Computed values

amorphous InGaZnO_x (In/Ga/Zn molar ratio 2/1/1), Ga atom (neighbours O at 1.81, 1.86 and 1.97 Å; H at 1.56 Å; nearest metal Zn at 2.87 Å; 1.56 Å from the defect) at an O vacancy holding two H (charge 0; as two H on metals; the missing O was bonded to 2 Ga and 1 Zn; nearest metals Ga at 1.9 Å, Zn at 1.9 Å, Ga at 2.2 Å, Ga at 2.8 Å and In at 3.6 Å); r²SCAN (remark: such values missed their lab check; a learned potential made the glass; includes a lasting rearrangement of the glass); ⁷¹Ga quadrupolar coupling constant C_Q 32.1 MHz; EFG asymmetry parameter η 0.72
Si2H6 adsorbed on hydroxylated monoclinic ZrO2(-111), with 4.5 bridging OH per nm², coverage 0.75 per nm², intact; RPBE-D3//r2SCAN+rVV10 (remark: not checked against measurements; a bond of the surface opens); adsorption energy E$_{ads}$ (negative = exothermic) -0.45 eV
α-cristobalite SiO2(101) with 4.9 single silanols per nm², intact adsorbed Si(OEt)4, coverage 0.61 per nm²; r2SCAN on r2SCAN+rVV10 geometries; change in the vacuum energy level from the adsorbate-free to the adsorbate-covered surface -0.94 eV
β-Si$_{3}$N$_{4}$(0001) (NH$_{2}$: 6.0 nm⁻², NH: 6.0 nm⁻²), etch step (*N)2(*NH)Si(OH) + HF(g) + H2O(g) → (*N)2(*NH)SiF + H2O(g) + H2O(g) (HF replacing OH, with H2O as the proton's relay), periodic slab with a lateral area of 1.50 nm²; transition-state theory on r2SCAN+rVV10 (remark: this method missed its lab check on barriers; a higher saddle may lie on the way); log10 of the elementary-step rate constant in s⁻¹ from the adsorbed state at T = 25 °C -15.1; log10 of the elementary-step rate constant in s⁻¹ from the adsorbed state at T = 250 °C -3.8; log10 of the elementary-step rate constant in s⁻¹ from the adsorbed state at T = 600 °C 2.2
unsupported 6-cation-layer Hf$_{0.5}$Zr$_{0.5}$O$_{2}$ (001) slab cleaved from the tetragonal P42/nmc phase, Miller indices referred to a 3.6 × 3.6 × 5.2 Å cell, alternating Hf and Zr planes, 4 H$_{2}$O adsorbed per 26 Å² cell on each surface; PBEsol on r2SCAN+rVV10 geometries (remark: not checked against measurements); relative energy of the parent bulk polymorph, referenced to bulk monoclinic P21/c 106.7 meV per cation
monoclinic HfO2 (space group P21/c), interstitial W, charge +3, spin 1/2, about C1 symmetry, nucleus: O with 1 W at 2.05 Å and 3 Hf at 2.17 to 2.19 Å, 2.05 Å from the atom with the most spin; r2SCAN on HSE06 geometries (remark: in a test radical the isotropic part was over 25% off the all-electron value); isotropic hyperfine parameter a for ¹⁷O -5.58 MHz; ¹⁷O dipolar hyperfine coupling T (A∥ = a$_{iso}$ + 2T) -7.52 MHz
alpha-Ge, pair made of substitutional C and an interstitial O atom (C$_{Ge}$–O$_{i}$), at the measured lattice, charge 0, atom: O with 2 Ge at 1.77 to 1.80 Å, part of the defect; r2SCAN ΔSCF (remark: such values missed their lab check; one k-point can split like atoms by about 0.3 eV); O 1s BE shift referenced to the O_i defect with charge 0 0.11 eV; O 1s initial-state CLS vs. O_i (q = 0) 0.10 eV; final-state screening term in ΔE$_{B}$(O 1s) relative to O_i(q = 0) 0.01 eV
adsorbate-free Ru(0001), C atom (bonded to 2 H, C and Ru; one of 2 alike) of intact adsorbed tricarbonyl(2,3-dimethylbutadiene)ruthenium, surface concentration Γ = 0.99 nm⁻²; r2SCAN ΔSCF on r2SCAN+rVV10 geometries (remark: its lab check passed, but had no case like this; at best metastable, as a reacted form is lower; a charge-transfer final state, so the main line may lie higher); carbon 1s electron binding energy below the Fermi level after calibration against a single experimental peak 283.68 eV
the reaction CH3CHCHC(CH3)O* → CH3CCHC(CH3)O* + H* on Mo(110); harmonic transition-state theory on RPBE//rev-vdW-DF2; log10(k$_{1}$/s⁻¹), forward step, T = 200 °C 10.8; log10(k$_{1}$/s⁻¹), forward step, T = 300 °C 11.3; log10(k$_{1}$/s⁻¹), forward step, T = 400 °C 11.6; common logarithm of the rate constant of the back reaction in s⁻¹ per site, at 300 °C and unit coverages 3.9; log10 of the fraction of gas-phase collisions with the surface that lead to reaction at 300 °C 0.0
wurtzite GaN, Ni atom occupying a Ga lattice site (Ni$_{Ga}$), each chemical potential set to the energy per atom of the pure element; rev-vdW-DF2 with HSE06 band edges (remark: not checked against measurements); defect formation energy at mid-gap 3.16 eV; thermodynamically stable charge state at E$_{F}$ = E$_{VBM}$ + E$_{g}$/2 0.00 e
H⁻ + Sn(NH$_{2}$)$_{3}$⁺ ion-pair channel of gas-phase SnH(NH$_{2}$)$_{3}$ under electron impact; ωB97M-V//ωB97X-D3(BJ) (remark: not checked against measurements; a structure keeps a stray imaginary mode); 0 K thermochemical limit for the reaction 8.78 eV
the gas-phase dissociative ionization e⁻ + Ga(acac) → Ga⁺ + acac + 2 e⁻, acac: acetylacetonato; PBE0-D3(BJ)//ωB97X-D3(BJ) (remark: not checked against measurements); 0 K thermochemical limit for the reaction 10.29 eV
CO on clean Si(100)-p(2×2) with buckled dimers, adsorbed without dissociation, 0.85/nm²; ωB97M-V//r2SCAN+rVV10 (remark: the same calculation in r2SCAN+rVV10 missed its lab check); adsorption energy E$_{ads}$ (negative = exothermic) -0.74 eV
antiparallel bilayer of GaSe-type AlS on H-MoTe2 in AbA BaaB stacking, site order bottom to top, uppercase = anion, coherently strained layers; DFT-LDA (remark: not checked against measurements); interlayer distance between facing atomic planes 3.239 angstrom; electrostatic potential jump from the vacuum below to the vacuum above 29.6 mV; in-plane rigid-layer mode frequency 20.1 1/cm; rigid-layer LBM frequency 34.5 1/cm
amorphous InGaZnO4, O atom (bonded to 2 Ga and 1 Zn; 3.58 Å from the defect) at an O vacancy holding two H (charge 0; as two H on metals; the missing O was bonded to 3 In and 1 Zn; nearest metals In at 2.1 Å, In at 2.3 Å, Zn at 2.3 Å, In at 2.4 Å and Zn at 2.9 Å); HSE06 on r2SCAN geometries (remark: such values missed their lab check; a learned potential made the glass; includes a lasting rearrangement of the glass); ¹⁷O quadrupole coupling C_Q (eQV_zz/h) 4.07 MHz
amorphous InGaZnO_x (In/Ga/Zn molar ratio 3/1/1), O atom (bonded to 2 In and 2 Ga; 3.76 Å from the defect) at an O vacancy holding one H (charge +1; as H on metal; the missing O was bonded to 1 In and 3 Zn; nearest metals In at 2.0 Å, Zn at 2.1 Å, Zn at 2.2 Å, Zn at 2.7 Å and Zn at 3.2 Å); r²SCAN (remark: not checked against measurements; a learned potential made the glass; without the cell's charged background, about 0.2 eV higher per unit of positive charge; with the core hole its sign may differ); initial-state chemical shift of the O 1s binding energy from its mean in the defect-free film 0.57 eV; initial-state oxygen 1s core-electron binding energy minus that of the same atom without the defect -0.07 eV